Calculated properties

Task: estimate the DFT-PBEsol result for tetragonal CaCu9Cd2 (P4/mbm, #127) (r2SCAN structure).
Answer: product of bulk resistivity and electron mean free path for current along a, with constant mean free path 10.2 ×10⁻¹⁶ Ω m², ρ₀λ product along c (constant mean free path approximation) 13.1 ×10⁻¹⁶ Ω m² and ρλ (constant λ, from direction-averaged σ) 11.0 ×10⁻¹⁶ Ω m²

Q: What does hybrid DFT (HSE06) give for orthorhombic LuAlSi (Cmcm, #63) (remark: not checked against measurements)?
A: The product of bulk resistivity and electron mean free path for current along a, with constant mean free path is 12.5 ×10⁻¹⁶ Ω m², the ρ₀λ product along b (constant mean free path approximation) is 30.0 ×10⁻¹⁶ Ω m², the ρ₀λ product along c (constant mean free path approximation) is 21.1 ×10⁻¹⁶ Ω m² and the (ρ₀λ)_avg, average over transport directions, constant mean free path is 18.7 ×10⁻¹⁶ Ω m².

Task: estimate the RPBE result for hexagonal HfOsGe (P-62m, #189) (remark: not checked against measurements; the phonons aren't converged; the lattice has imaginary phonons at 295 K in one or more functionals).
Answer: product of bulk resistivity and electron mean free path for current along a, with constant mean free path 40.2 ×10⁻¹⁶ Ω m², ρ₀λ product along c (constant mean free path approximation) 7.54 ×10⁻¹⁶ Ω m² and (ρ₀λ)_avg, average over transport directions, constant mean free path 16.4 ×10⁻¹⁶ Ω m²

Q: What does DFT (r2SCAN) give for tetragonal YPt2Si2 (I4/mmm, #139) (remark: not checked against measurements; the lattice has imaginary phonons at 295 K in one or more functionals)?
A: The product of bulk resistivity and electron mean free path for current along a, with constant mean free path is 12.7 ×10⁻¹⁶ Ω m², the ρ₀λ product along c (constant mean free path approximation) is 9.07 ×10⁻¹⁶ Ω m² and the (ρ₀λ)_avg, average over transport directions, constant mean free path is 11.2 ×10⁻¹⁶ Ω m².